Simulation summary

monoclinic SrSb2O4 (space group C2/m), evaluated at temperature T = 300 K by r2SCAN+rVV10 → lattice thermal conductivity within one 100 nm grain (a) 0.77 W/(m K), lattice thermal conductivity within one 100 nm grain (b) 7.1 W/(m K), lattice thermal conductivity within one 100 nm grain (c) 1.4 W/(m K)
CuAl2-type Ta2Ni by r2SCAN → highest phonon frequency 346 cm-1, mean phonon frequency 161 cm-1, Debye temperature of the mean phonon frequency 310 K, widest phonon gap 0 cm-1, zero point energy 30.0 meV/atom, isochoric specific heat at 298 K 0.168 J/(g K)
TiRuO4 (space group Cmmm) by r2SCAN → volume 10.6 Å³ per atom
Nowotny–Juza LiZnP by r2SCAN → static permittivity 14.2 [lab value: static permittivity 9.6 (zincblende)]
L-SbOF (space group Pnma) by HSE06 → electronic permittivity 3.72, refractive index 1.93, birefringence 0.308, reflectance below the gap 0.101, electronic polarisability 5.49 Å³ per formula unit
jeppeite (K2Ti6O13) by r2SCAN → vibrational free energy (50 K) 69 meV/atom, vibrational free energy (100 K) 68 meV/atom, vibrational free energy (200 K) 60 meV/atom, vibrational free energy (298 K) 44 meV/atom, vibrational free energy (600 K) -38 meV/atom, vibrational free energy (1000 K) -203 meV/atom
monoclinic cobalt indium titanium sulfide CoInTiS3 (space group P21/m) by r2SCAN+rVV10 → rms displacement at 298 K (Co, a) 0.126 Å, rms displacement at 298 K (Co, b) 0.093 Å, rms displacement at 298 K (Co, c) 0.125 Å, rms displacement at 298 K (In, a) 0.194 Å, rms displacement at 298 K (In, b) 0.162 Å, rms displacement at 298 K (In, c) 0.168 Å
cubic Ga4As3N (space group P-43m) by r2SCAN (remark: may be too low, without LO-TO splitting) → highest phonon frequency 491 cm-1
trigonal strontium calcium zinc fluoride SrCaZnF6 (space group P-31c), evaluated at temperature T = 300 K by r2SCAN → frequency below which heat is carried in 100 nm grains (50%) 51 cm-1, frequency below which heat is carried in 100 nm grains (90%) 178 cm-1
triclinic ZnCrP2O7 (space group P-1), evaluated at temperature T = 600 K by r2SCAN+U → lattice thermal conductivity within one 100 nm grain (a) 1.7 W/(m K), lattice thermal conductivity within one 100 nm grain (b) 2.0 W/(m K), lattice thermal conductivity within one 100 nm grain (c) 1.4 W/(m K)
monoclinic gallium telluride Ga2Te5 (space group Cc), conduction-band electrons by HSE06 with spin–orbit coupling → Seebeck coefficient at 600 K (doping 1e+18 per cm³) -612 μV/K, Seebeck coefficient at 600 K (doping 1e+19 per cm³) -414 μV/K, Seebeck coefficient at 600 K (doping 1e+20 per cm³) -216 μV/K, Seebeck coefficient at 600 K (doping 1e+21 per cm³) -39 μV/K
I-Cu2MoS4, evaluated at temperature T = 600 K by r2SCAN+rVV10 → median speed (heat carriers along the worst direction) 1.6 km/s, median lifetime (heat carriers along the worst direction) 22 ps
Rb2Be2Si2O7 (space group Pnn2), electrons by r2SCAN with spin–orbit coupling → Seebeck coefficient at 900 K (doping 1e+18 per cm³) -547 μV/K, Seebeck coefficient at 900 K (doping 1e+19 per cm³) -350 μV/K, Seebeck coefficient at 900 K (doping 1e+20 per cm³) -167 μV/K
hexagonal perovskite Ba3MgSb2O9 by r2SCAN → mean longitudinal polar phonon 50 meV
orthorhombic gallium vanadium oxide GaVO3 (space group Cmcm) by r2SCAN+U → energy of formation -2.28 eV per atom
tetragonal barium yttrium tungsten oxide Ba2YWO6 (space group P42/m) by r2SCAN+U → rms displacement along one axis at 298 K (Ba) 0.089 Å, rms displacement along one axis at 298 K (Y) 0.060 Å, rms displacement along one axis at 298 K (W) 0.053 Å, rms displacement along one axis at 298 K (O) 0.103 Å